According to transition-state theory on optB88-vdW//r²SCAN+rVV10, the reaction O-H* + Hf(MeCp)2Me2 → O-Hf(MeCp)2Me* + CH4 (Hf(MeCp)2Me2 = dimethylbis(methylcyclopentadienyl)hafnium) on amorphous Al2O3 surface bearing 7.2 OH groups per nm² (surface cell area 2.22 nm², p = 10 Pa) (remark: r2SCAN+rVV10 missed its lab check on sticking probabilities; includes a surface proton's move; one patch of a glass that a learned potential made; the slab has a lower form) has a log10 of the net rate per site in s⁻¹, ignoring competing reactions (150 °C) of 4.1, a log10 of the net rate per site in s⁻¹, ignoring competing reactions (250 °C) of 4.1, a log10 of the net rate per site in s⁻¹, ignoring competing reactions (350 °C) of 3.8 and a log10 of the net rate per site in s⁻¹, ignoring competing reactions (450 °C) of 3.2.